β-uranyl hydroxide was studied in r²SCAN+rVV10, where its average volume of uranium atoms by Bader partitioning equals 15.0 Å³, its average volume of oxygen atoms by Bader partitioning equals 16.7 Å³ and its average volume of hydrogen atoms by Bader partitioning equals 1.8 Å³.
Within r2SCAN meta-GGA, CaLa2IrO6 in P21/c is found to have an average volume of calcium atoms by Bader partitioning of 10.6 Å³, an average volume of lanthanum atoms by Bader partitioning of 18.3 Å³, an average volume of iridium atoms by Bader partitioning of 12.1 Å³ and an average volume of oxygen atoms by Bader partitioning of 13.0 Å³.
MnPd4Te in C2/m was studied in r2SCAN meta-GGA, where its average volume of manganese atoms by Bader partitioning equals 11.4 Å³, its average volume of palladium atoms by Bader partitioning equals 16.6 Å³ and its average volume of tellurium atoms by Bader partitioning equals 19.0 Å³.
Within r2SCAN meta-GGA, HfTiMoRh in P4mm is found to have an average volume of hafnium atoms by Bader partitioning of 13.7 Å³, an average volume of titanium atoms by Bader partitioning of 10.3 Å³, an average volume of molybdenum atoms by Bader partitioning of 20.5 Å³ and an average volume of rhodium atoms by Bader partitioning of 21.1 Å³.
La5AsS4 in I4/mmm was studied in r²SCAN+rVV10, where its average volume of lanthanum atoms by Bader partitioning equals 22.7 Å³, its average volume of arsenic atoms by Bader partitioning equals 32.7 Å³ and its average volume of sulfur atoms by Bader partitioning equals 28.7 Å³.
ZrTi4Ni2 in Cmmm was studied in r2SCAN meta-GGA, where its average volume of zirconium atoms by Bader partitioning equals 17.8 Å³, its average volume of titanium atoms by Bader partitioning equals 13.7 Å³ and its average volume of nickel atoms by Bader partitioning equals 20.2 Å³.
Ca6Pd5Pt in Cmmm was studied in r2SCAN meta-GGA, where its average volume of calcium atoms by Bader partitioning equals 13.3 Å³, its average volume of palladium atoms by Bader partitioning equals 29.0 Å³ and its average volume of platinum atoms by Bader partitioning equals 31.8 Å³.
Within r2SCAN meta-GGA, BaIr2Zn2B in P4/mmm is found to have an average volume of barium atoms by Bader partitioning of 24.5 Å³, an average volume of iridium atoms by Bader partitioning of 20.3 Å³, an average volume of zinc atoms by Bader partitioning of 16.2 Å³ and an average volume of boron atoms by Bader partitioning of 8.2 Å³.
Within r²SCAN+rVV10, C8H12Br4Se in P-1 is found to have an average volume of carbon atoms by Bader partitioning of 7.9 Å³, an average volume of hydrogen atoms by Bader partitioning of 5.9 Å³, an average volume of selenium atoms by Bader partitioning of 25.5 Å³ and an average volume of bromine atoms by Bader partitioning of 35.8 Å³.
Within r2SCAN meta-GGA, Hf2ZrB6 in P6/mmm is found to have an average volume of hafnium atoms by Bader partitioning of 11.5 Å³, an average volume of zirconium atoms by Bader partitioning of 11.9 Å³ and an average volume of boron atoms by Bader partitioning of 9.2 Å³.
K3Sr(CO3)(PO4) in P2_1/m was studied in r2SCAN meta-GGA, where its average volume of potassium atoms by Bader partitioning equals 19.9 Å³, its average volume of strontium atoms by Bader partitioning equals 17.7 Å³, its average volume of carbon atoms by Bader partitioning equals 3.7 Å³, its average volume of phosphorus atoms by Bader partitioning equals 2.9 Å³ and its average volume of oxygen atoms by Bader partitioning equals 17.8 Å³.
Ba8P5At in I-4 was studied in r²SCAN+rVV10, where its average volume of barium atoms by Bader partitioning equals 28.8 Å³, its average volume of phosphorus atoms by Bader partitioning equals 41.1 Å³ and its average volume of astatine atoms by Bader partitioning equals 48.0 Å³.
TiPd2Pt in Amm2 was studied in r2SCAN meta-GGA, where its average volume of titanium atoms by Bader partitioning equals 9.3 Å³, its average volume of palladium atoms by Bader partitioning equals 15.9 Å³ and its average volume of platinum atoms by Bader partitioning equals 18.3 Å³.
V2CSe2 in R-3m was studied in r²SCAN+rVV10, where its average volume of vanadium atoms by Bader partitioning equals 8.3 Å³, its average volume of carbon atoms by Bader partitioning equals 11.4 Å³ and its average volume of selenium atoms by Bader partitioning equals 23.8 Å³.
GdMo2Al4 in I4/mmm was studied in r2SCAN meta-GGA, where its average volume of gadolinium atoms by Bader partitioning equals 17.5 Å³, its average volume of molybdenum atoms by Bader partitioning equals 21.5 Å³ and its average volume of aluminum atoms by Bader partitioning equals 15.2 Å³.
Within r2SCAN meta-GGA, Rh2MnAl in P4/mmm is found to have an average volume of rhodium atoms by Bader partitioning of 19.4 Å³, an average volume of manganese atoms by Bader partitioning of 10.5 Å³ and an average volume of aluminum atoms by Bader partitioning of 5.1 Å³.